Computed values

## Cu₃Al₃Se₄S₂ in Cm
SevenNet-0 (machine-learned potential) results
isotropic shear modulus μ (Hill approximation): 20.68 GPa
E_VRH: 55.84 GPa
highest Γ-point phonon frequency of the simulation cell: 463.4 cm-1
enthalpy of mixing ΔH_mix from the P3m1 end members CuAlSe₂ and CuAlS₂: -0.053 meV per atom
Voigt-Reuss-Hill Poisson ratio ν_VRH: 0.350
longitudinal sound speed in the polycrystalline material: 4.595 km s⁻¹

## ScZrTaO₆ in P4₂nm
hybrid DFT (HSE06) results
formation energy from the elements: -3.40 eV atom⁻¹

## Mg₃CdHg₂Te₆ in C2/m
hybrid DFT (HSE06) results
calculated energy gap: 1.37 eV

## VMnGa₂ in F4̄3m
SG4 results
lowest ω_opt(Γ) (< 0 if imaginary): 147.2 cm-1

## HfNbVN₃ in Cm
DFT-LDA results
average DOS within approximately ±0.2 eV of the Fermi level: 0.559 states/eV per atom

## CaS₃ in Aea2
hybrid DFT (HSE06) results
calculated energy gap: 1.95 eV

## HfNb₃S₆ in R3̄
MACE-MPA-0 (machine-learned potential) results
atomic volume: 21.5 Å³ per atom

## CsRbHCl in R3m, ε_biax = +1.6% in the (0001) plane
evGW0@r2SCAN results
calculated direct band gap: 6.431 eV